Computed values

monoclinic ZrO2 (space group P21/c), Cl on O's site next to La on Zr's site, charge -1, spin 1/2, on the O site with 3 Zr at a mean 2.09 Å, about C1 symmetry, nucleus: Zr with 6 O at 2.05 to 2.30 Å and 1 Cl at 2.49 Å, with the most spin
functional: DD-PBE0 on HSE06 geometries
net unpaired spin inside the atomic Voronoi polyhedron: 0.388 electrons

hexagonal La$_{2}$O$_{3}$ (space group #164), F at the O position paired with Al at the La position (FO–AlLa), charge 0, spin 1/2, on the O site with 6 La at a mean 2.73 Å, about C1 symmetry, nucleus: La with 7 O at 2.33 to 2.87 Å, 3.7 Å from the atom with the most spin
functional: PBEsol on HSE06 geometries
remark: the cell is far too small for this state
net unpaired spin inside the atomic Voronoi polyhedron: 0.100 electrons

4H-SiC, Ca at the Si position (CaSi), 4H polytype, charge -1, spin 1/2, on the quasi-cubic site of Si, about Cs symmetry, nucleus: Si with 4 C at 1.85 to 1.89 Å, 4.44 Å from the atom with the most spin, mean of 2 alike
functional: r²SCAN on HSE06 geometries
net unpaired spin inside the atomic Voronoi polyhedron: 0.010 electrons

monoclinic HfO$_{2}$, H interstitial defect paired with Y at the Hf position ($\mathrm{H_{i}}$–$\mathrm{Y_{Hf}}$), charge -1, spin 1/2, about C1 symmetry, nucleus: Hf with 7 O at 2.07 to 2.25 Å, 3.19 Å from the atom with the most spin
functional: PBEsol on HSE06 geometries
remark: this charge is never the stable one
net unpaired spin inside the atomic Voronoi polyhedron: 0.142 electrons